{"formula": "VCoGe", "sg": "F-43m", "xc": "PET-OMAD-S (machine-learned potential)", "Hill shear modulus [GPa]": 83.41, "E_Hill [GPa]": 216.3, "second-order elastic constant C11 [GPa]": 288.7, "second-order elastic constant C12 [GPa]": 121.1, "second-order elastic constant C44 [GPa]": 83.16, "Poisson's ratio (Voigt–Reuss–Hill average)": 0.296}
{"formula": "Ca3CuSr", "sg": "Pm-3m", "xc": "BEEF-vdW", "Hill shear modulus [GPa]": 11.71, "E_Hill [GPa]": 29.15, "second-order elastic constant C11 [GPa]": 38.88, "second-order elastic constant C12 [GPa]": 9.11, "second-order elastic constant C44 [GPa]": 9.96, "Poisson's ratio (Voigt–Reuss–Hill average)": 0.245}
{"formula": "Cd2MgO6Zn3", "sg": "P3m1", "xc": "DFT (PBEsol)", "Hill shear modulus [GPa]": 28.84, "E_Hill [GPa]": 80.16, "second-order elastic constant C11 [GPa]": 158.3, "second-order elastic constant C12 [GPa]": 96.71, "second-order elastic constant C13 [GPa]": 97.67, "second-order elastic constant C33 [GPa]": 195.7}
{"formula": "CaAl2As2", "sg": "R-3m", "xc": "SevenNet-0 (machine-learned potential)", "Hill shear modulus [GPa]": 25.30, "E_Hill [GPa]": 65.31, "second-order elastic constant C11 [GPa]": 103.4, "second-order elastic constant C12 [GPa]": 39.48, "second-order elastic constant C13 [GPa]": 30.51, "second-order elastic constant C33 [GPa]": 70.99}
{"formula": "SrAg2Zn", "sg": "R-3m", "xc": "MACE-MPA-0 (machine-learned potential)", "Hill shear modulus [GPa]": 18.14, "E_Hill [GPa]": 46.54, "second-order elastic constant C11 [GPa]": 77.71, "second-order elastic constant C12 [GPa]": 33.17, "second-order elastic constant C13 [GPa]": 18.14, "second-order elastic constant C33 [GPa]": 44.89}
{"formula": "AlCaCu", "sg": "P-62m", "xc": "PET-OMat-S (machine-learned potential)", "Hill shear modulus [GPa]": 29.77, "E_Hill [GPa]": 75.73, "second-order elastic constant C11 [GPa]": 86.89, "second-order elastic constant C12 [GPa]": 32.59, "second-order elastic constant C13 [GPa]": 43.47, "second-order elastic constant C33 [GPa]": 85.69}
{"formula": "In3As2", "sg": "P-3m1", "xc": "MACE-MPA-0 (machine-learned potential)", "remark": "doubtful: it relaxed to a cell whose proportions differ from the given one's by over 8%", "Hill shear modulus [GPa]": 5.88, "E_Hill [GPa]": 16.59, "second-order elastic constant C11 [GPa]": 45.07, "second-order elastic constant C12 [GPa]": 40.00, "second-order elastic constant C13 [GPa]": 26.13, "second-order elastic constant C33 [GPa]": 27.87}
{"formula": "BeOsPb", "sg": "I4mm", "xc": "DFT (PBEsol)", "Hill shear modulus [GPa]": 84.74, "E_Hill [GPa]": 210.2, "second-order elastic constant C11 [GPa]": 297.0, "second-order elastic constant C12 [GPa]": 104.4, "second-order elastic constant C13 [GPa]": 53.36, "second-order elastic constant C33 [GPa]": 222.7}
{"formula": "MnIr2", "sg": "Cmmm", "xc": "MACE-MPA-0 (machine-learned potential)", "Hill shear modulus [GPa]": 158.4, "E_Hill [GPa]": 390.4, "Poisson's ratio (Voigt–Reuss–Hill average)": 0.232, "speed of sound (longitudinal, polycrystalline) [km s⁻¹]": 5.108, "isotropic aggregate VS [km s⁻¹]": 3.016, "θD^el [K]": 413.1}
{"formula": "ZnHg3Se2Te2", "sg": "Cmm2", "xc": "Stillinger-Weber (force field)", "Hill shear modulus [GPa]": 17.93, "E_Hill [GPa]": 48.04, "Poisson's ratio (Voigt–Reuss–Hill average)": 0.340, "speed of sound (longitudinal, polycrystalline) [km s⁻¹]": 3.114, "isotropic aggregate VS [km s⁻¹]": 1.534, "θD^el [K]": 166.1}
{"formula": "Cl4SSc4Se3", "sg": "Fmm2", "xc": "rVV10", "Hill shear modulus [GPa]": 18.38, "E_Hill [GPa]": 46.46, "highest Γ-point phonon frequency of the simulation cell [cm-1]": 312.4, "alloy formation enthalpy from the Pmmn parent compounds ScSCl and ScSeCl [meV/atom]": 3.734, "Poisson's ratio (Voigt–Reuss–Hill average)": 0.264}
{"formula": "LiPd2Ni9", "sg": "P-3m1", "xc": "PET-OMat-S (machine-learned potential)", "Hill shear modulus [GPa]": 79.17, "E_Hill [GPa]": 205.6, "second-order elastic constant C11 [GPa]": 306.1, "second-order elastic constant C12 [GPa]": 118.6, "second-order elastic constant C13 [GPa]": 91.94, "second-order elastic constant C33 [GPa]": 311.1}